Computed values

- HfTaSi in Fmmm: HSE06 (remark: doubtful: it includes the strain energy of another functional's geometry) energy relative to the P4/nmm structure 3.21 meV/atom
- CsRbTe in F-43m: LDA (remark: doubtful: it includes the strain energy of another functional's geometry) energy relative to the P4/nmm structure 7.98 meV/atom
- TiVGe in I4/mmm: WC (remark: doubtful: it includes the strain energy of another functional's geometry) energy relative to the P4/nmm structure -1.17 meV/atom
- AlW in I41/amd: PET-OMAD-S (machine-learned potential) energy relative to the P4/nmm structure 103.8 meV/atom